DFT results

SnMn2V (P4/mmm, no. 123) by r²SCAN (remark: doubtful) -> magnetic moment 1.2 μB/atom
Tl3Pu (Pm-3m, no. 221) by r2SCAN+SOC -> magnetic moment 0.0 μB/atom
CoZnO2 (Pmmm, no. 47) by EV93 -> magnetic moment 0.0 μB/atom
Ta2NiCl12 (P-1, no. 2), uniaxial strain ε = -2.4% along [100] by rVV10 -> magnetic moment 0.1 μB/atom
Li2BaCrO4 (I-42m), spins up-down-up-down by MN15-L -> magnetic moment 0.0 μB/atom
PdMn5 (P-3m1, no. 164), cell parameters taken from Co5Pd by r²SCAN (remark: doubtful) -> magnetic moment 1.6 μB/atom
Zn3Pd2Ce (P6/mmm, no. 191) by PBEsol -> magnetic moment 0.2 μB/atom
NiC2N2SeS (Cm, no. 8), uud state by HSE06 -> magnetic moment 0.1 μB/atom